Computed values

The W primary knock-on atom (PKA) in tungsten diselenide (2H stacking, CN = 6 (Se), 150-atom cell, 0 K, cell parameters from r2SCAN+rVV10, launched in the [0.69 0.31 -1 -0.51] direction, 31° off the nearest bond, miss distance 1.3 Å from the Se atom 2.2 Å in front, one MD trajectory, 27.1 eV PKA) was studied in r2SCAN molecular dynamics, where its time of the highest potential energy equals 108.4 fs, its distance of the struck atom from its site (at the highest potential energy) equals 3.12 Å, its closest Se-Se approach in the cell equals 2.29 Å, its closest Se-W approach in the cell equals 1.92 Å and its closest W-W approach in the cell equals 2.36 Å. A recoiling N atom in BN [F-43m] (bonded to 4 B, 184-atom cell at 0 K, kicked along [-0.08 -1 -0.75], 33° from pointing at a bonded neighbour, on a line that passes 0.4 Å from the N atom 2.5 Å ahead, one trajectory after a recoil of 32.6 eV) was studied in r2SCAN molecular dynamics, where its time of the highest potential energy equals 27.3 fs, its distance of the struck atom from its site (at the highest potential energy) equals 2.48 Å, its closest B-B approach in the cell equals 1.85 Å, its closest B-N approach in the cell equals 1.08 Å and its closest N-N approach in the cell equals 1.19 Å. A recoiling W atom in WS2 (2H polytype, bonded to 6 S, 150-atom cell at 0 K, at r2SCAN+rVV10's lattice, kicked about 3° off [-1010], 38° from pointing at a bonded neighbour, on a line that passes 1.5 Å from the S atom 1.9 Å ahead, one trajectory after a recoil of 32.6 eV) was studied in r2SCAN molecular dynamics (remark: may be off, as a trajectory didn't conserve energy well), where its time of the highest potential energy equals 173.3 fs, its distance of the struck atom from its site (at the highest potential energy) equals 2.77 Å, its closest S-S approach in the cell equals 1.87 Å, its closest S-W approach in the cell equals 1.76 Å and its closest W-W approach in the cell equals 2.03 Å.